Computed values

* barium platinum copper antimonide (Ba2PtCuSb2) [P-6m2, #187], biaxially strained by +3% in the (0001) plane: TPSS electronic DOS in a window of about ±0.2 eV centered on the Fermi energy 0.536 states/eV per atom
* indium aluminum nitride (In2Al3N5) [C2/m, #12], biaxially strained by +1% in the (001) plane: DFT-r2SCAN maximum first-shell bond length around aluminum 2.264 Å, lattice strain perpendicular to the (001) planes -0.818 %
* tin telluride (Sn3Te) [I-4, #82]: DFT-PBEsol mean atomic volume 28.3 Å^3/atom
* UAuCu4 [F-43m]: DFT-r2SCAN net magnetization 0.38 μ_B/atom
* C8H6N2O2S4 [P-1], at 1.5 GPa: HSE06+D3(BJ) calculated direct band gap 1.763 eV, hole conductivity effective mass (directional harmonic mean) 0.626 m₀
* HfNb6C2N5 [Imm2], at 12 GPa: DFT-r2SCAN lattice parameter along the a axis 3.114 Å, length of lattice vector b 4.374 Å, c lattice constant 21.92 Å, ρ_calc 9.234 g/cm³, mean NN distance 2.175 Å, shortest C–X distance (X in the first shell) 2.166 Å
* Nb2NiAl3 [P63/mmc]: MACE-MPA-0 (machine-learned potential) (remark: without LO-TO splitting) highest optical phonon frequency at Γ 455 cm-1
* Sr4GeSeI2 [P2/m]: DFT-r2SCAN heat of formation -1.66 eV atom⁻¹
* intermetallic YLuZr6Cu4 [I4mm, #107]: DFT-HSE06 calculated bandgap 0.00 eV
* C2Sb2O6S2 [C2/c, #15], at p = 6 GPa: HSE06+D3(BJ) (remark: without LO-TO splitting) highest optical phonon frequency at Γ 1675 cm-1
* silver calcium bromide (Ag2CaBr4) [C2/m, #12]: PET-OMAD-S (machine-learned potential) heat of formation -1.13 eV atom⁻¹
* Ni2BC [P2_1/m, #11]: DFT-HSE06 electronic DOS in a window of about ±0.4 eV centered on the Fermi energy 0.259 states/eV per atom
* Ba4SbTe2I [Cmme, #67]: DFT-r2SCAN heat of formation -1.90 eV atom⁻¹
* indium gallium arsenide (In5Ga3As8) [Pmm2, #25], Pmm2 ordering, 54% unlike pairs: SevenNet-l3i5 (machine-learned potential) mean atomic volume 27.4 Å^3/atom
* HfTaNbWSi2 [Amm2, #38]: PET-MAD-S 1.6 (machine-learned potential) arithmetic mean of the Voigt and Reuss shear moduli 102.0 GPa, Young's modulus E in the Hill approximation 257.6 GPa, max. Γ phonon freq. (computed cell) 402.1 cm-1, energy difference ΔE with respect to the Cm ordered configuration -0.210 meV per atom, Poisson's ratio ν_H in the Hill approximation 0.263, longitudinal sound velocity v_l (polycrystalline) 5.166 km s⁻¹
* Cr2OSeBr2 [Pmmn, #59], at p = 1 GPa: rVV10 largest atomic spin magnetic moment 2.847 μB